Calculated properties

PdNiGe<sub>2</sub> (100) surface (Pmn2<sub>1</sub>, orthorhombic), 3.6 Å thick / PW91 / calculated band gap: 0.00 eV
WMo<sub>3</sub>SeTe<sub>7</sub> (P3m1, trigonal), neutral Mo vacancy (VMo) (site 1 of 3), 36-atom host supercell, chemical potentials taken from the elemental phases / r2SCAN (remark: doubtful: it includes the strain energy of another functional's geometry) / energy of formation: 3.82 eV
BaSn2 (P-3m1), Cs substituting for Ba, 11.1% Cs / PBEsol (remark: doubtful) / change in cell volume per atom: 1.478 %
chalcopyrite CuGaS2 (I-42d), neutral Cu vacancy, 32-atom cell / rSCAN (remark: doubtful) / calculated largest eigenvalue gap in the neighborhood of the Fermi level: 1.425 eV [experiment: undoped CuGaS2 (I-42d): band gap 2.4 eV]
Fe<sub>2</sub>CoZn (P4/mmm, tetragonal) / r2SCAN / near-Fermi-level density of states (DOS, window half-width ≈ 0.4 eV): 0.458 states/eV per atom / spin polarization ratio near the Fermi energy: -51.86 % / largest atomic spin magnetic moment: 2.785 μ_B
disilicon dinitride oxide (Cmc2<sub>1</sub>, orthorhombic), B substituting for Si (BSi), 1 out of 12 / PBE / net spin magnetisation per cell: 1 μ_B / largest atomic spin magnetic moment: 0.195 μ_B
gamma-molybdenum monocarbide (P-6m2, hexagonal) / optB86b-vdW / near-Fermi-level density of states (DOS, window half-width ≈ 0.4 eV): 0.226 states/eV per atom
tungsten monophosphide (P-6m2, hexagonal), S substituting for P (SP), 5.56% S-doped / PBEsol / near-Fermi-level density of states (DOS, window half-width ≈ 0.4 eV): 0.372 states/eV per atom
MgZn<sub>3</sub>O<sub>4</sub> (Amm2, orthorhombic) / PBEsol / a: 3.263 Å / b: 7.797 Å / unit-cell edge length c: 7.790 Å
CsCl-type MgRh / rVV10 (remark: doubtful: it includes the strain energy of another functional's geometry) / formation energy: -0.48 eV per atom
PNbO<sub>4</sub> (Cmmm, orthorhombic) / PBE / average volume per atom: 9.8 Å³ per atom
K<sub>2</sub>Mg<sub>5</sub>Sn<sub>3</sub> (I4/mmm, tetragonal), Au substituting for Mg (AuMg) (14-fold site), 10% Au-doped / PBEsol / a: 4.805 Å / unit-cell edge length c: 24.18 Å / ⟨d<sub>NN</sub>⟩ (dopant site, 14-fold coordination): 3.173 Å / change in cell volume per atom: -1.554 %